Compound; System; Functional; Remark; Result
Si(001)-(2×1)-Cl surface with the in-plane lattice strained +1.5% from its unstrained value; "reaction GeH4(g) + Cl* → H* + GeH3Cl(g) (exchange with a surface group; the two bonds swap partners) at a surface Si atom, 2.44 nm² cell"; ωB97M-V//r2SCAN+rVV10; not checked against measurements; "adsorption energy prior to reaction, negative for binding -0.16 eV; reaction energy after desorption of the gaseous product, relative to the separated reactants 0.25 eV; reaction energy excluding product desorption (separated reactants to adsorbed products) 0.00 eV; desorption energy of the gaseous product 0.25 eV"
amorphous SiO2 with 4.1 OH per nm²; etch step (*O)3Si(OH) + H2O(g) → (*O)2Si(OH)2 + *OH (H2O breaking the Si-O back bond, with a neighbouring group of the surface as the proton's relay), at the Si that starts bonded to O at 1.59, O at 1.62, O at 1.64 and O at 1.65 Å, whose 1.65 Å bond breaks, 1.45 nm² cell; HSE06-D3(BJ)//r2SCAN+rVV10; "not checked against measurements; one patch of a glass that a learned potential made; one site of one small amorphous model; the surface is metastable, as it has a lower form"; "pre-reaction adsorption energy (negative = favorable) -0.66 eV; energy of reaction (infinitely separated reactants to product) -0.72 eV; reaction energy at the most favourable site found (product relative to separated reactants) -1.27 eV"